PET-OMAD-S (machine-learned potential) predicts that Y3Si2Cl (space group P-3m1) has a K0 of 56 GPa. PET-OMat-S (machine-learned potential) gives TaCoNiSi2 (space group I-4m2) a K0 of 199 GPa. SevenNet-0 (machine-learned potential) predicts that bcc Fe (space group Im-3m) has a K0 of 96 GPa. Experiment gives it a bulk modulus of 168.3 GPa (300 K). MACE-MPA-0 (machine-learned potential) predicts that AlN (space group Fm-3m) has a K0 of 249 GPa. In experiments on it, the bulk modulus is 221 GPa (rocksalt).